Q: What does binary-encounter-Bethe (BEB) theory on G0W0 levels//ωB97X-D3(BJ) give for gaseous ReO3(NH2) (name: amidotrioxorhenium) (remark: not checked against measurements)?
A: The electron-impact ionization rate coefficient (Maxwellian electrons, kT = 2 eV) is 1.3e-16 m³/s, the electron-impact ionization rate coefficient (Maxwellian electrons, kT = 3 eV) is 1.4e-15 m³/s, the electron-impact ionization rate coefficient (Maxwellian electrons, kT = 5 eV) is 1.1e-14 m³/s and the electron-impact ionization rate coefficient (Maxwellian electrons, kT = 10 eV) is 6.7e-14 m³/s.

Q: What does r2SCAN give for an O atom (bonded to 3 Ga at 1.82 to 1.91 Å) in amorphous In-Ga mixed oxide with a molar In-to-Ga ratio of 1:5 (pristine structure from quench run 7) (remark: such values missed their lab check; a learned potential made the glass)?
A: The quadrupole coupling C_Q of ¹⁷O is 4.72 MHz and the field-gradient asymmetry η is 0.62.

Q: What does PBEsol give for a kink in the [-111]-oriented step on the (211) surface of Mo (Im-3m, cubic) (no reconstruction, (15 5 8) vicinal surface with 10.6 Å wide terraces and a kink-kink distance of 8.1 Å, average for 12-fold coordinated Mo atoms (neighbors within 3.25 Å))?
A: The outward displacement from the bulk site (normal to the vicinal surface) is 0.03 Å, the mean change in its bond lengths from the bulk is -0.7 % and the centre of its occupied d states (relative to the Fermi level) is -2.54 eV.

Task: estimate the BEEF-vdW on rev-vdW-DF2 geometries result for an ordered monolayer of the thiol C6H6S (R-SH → RS* + ½ H2, R = phenyl) on pristine Al(111) (4.84 molecules per square nanometre, with 2 in the computational cell) (remark: not checked against measurements).
Answer: work function of the uncoated surface 4.28 eV

Task: estimate the HISS result for a La substitutional on Zr in monoclinic ZrO2 (overall spin moment 2 μB when the defect charge is +1, 1 μB when it is 0) (remark: the same atoms are lower as another defect; the host also self-traps holes; from an extrapolated curve; such barriers missed their lab check, and real ones can be far lower).
Answer: classical capture barrier from the configuration-coordinate curves (hole capture at charge 0) 0.05 eV and Marcus capture barrier (hole capture at charge 0) 0.06 eV

Q: What does r2SCAN with a full core hole give for an O atom (neighbours Ga at 1.93 Å (which has 5 O), Zn at 2.08 Å (5 O), In at 2.18 Å (6 O), In at 2.34 Å (6 O)) in a-In–Ga–Zn–O with cation ratio In:Ga:Zn = 3:1:1 (melt-quench model no. 7, without defects, 1 eV smearing, energy calibration from the experimental ZnO peak position) (remark: not checked against measurements; a learned potential made the glass)?
A: The peak cross-section of the O K-edge absorption (1st of 5 peaks) is 1.00 Mb, the peak cross-section of the O K-edge absorption (2nd of 5 peaks) is 0.71 Mb, the peak cross-section of the O K-edge absorption (3rd of 5 peaks) is 0.74 Mb, the peak cross-section of the O K-edge absorption (4th of 5 peaks) is 0.64 Mb and the peak cross-section of the O K-edge absorption (5th of 5 peaks) is 0.39 Mb.

Q: What does PBEsol on r2SCAN geometries give for Cd diffusing interstitially in NbSi2 (P6_222, hexagonal) (remark: not checked against measurements)?
A: The migration barrier (along [001]) is 1.10 eV, the migration barrier (in all three dimensions) is 1.13 eV and the solution energy at the highest saddle (against bulk Cd) is 6.44 eV.

Q: What does DD-PBE0 on HSE06 geometries give for the complex formed by a N substitutional on O and a Sc substitutional on Hf in ordered Hf0.5Zr0.5O2 (Pc, monoclinic) (polar orthorhombic phase, Hf and Zr in alternate (001) planes, charge +1, spin 1/2, on the O site with 2 Hf and 1 Zr at a mean 2.11 Å, about C1 symmetry, nucleus: O with 2 Zr at 2.04 to 2.15 Å and 1 Hf at 2.09 Å, 2.58 Å from the atom with the most spin)?
A: The isotropic ¹⁷O hyperfine coupling a is -8.84 MHz, the axial ¹⁷O hyperfine coupling b (A∥ = a + 2b) is -5.07 MHz, the quadrupole coupling eQVzz/h of ¹⁷O is 1.70 MHz and the net spin on the atom (in its Voronoi cell) is 0.030 electrons.